Formula & Symmetry & Functional & Remark & Enthalpy of formation [eV/atom] \\
\hline
Al3B5N8 & P3m1 & PET-MAD-S 1.6 (machine-learned potential) & doubtful: it includes the strain energy of another functional's geometry & -0.7 \\
InGa2AlSb4 & Cm & LAK & doubtful: it includes the strain energy of another functional's geometry & -0.2 \\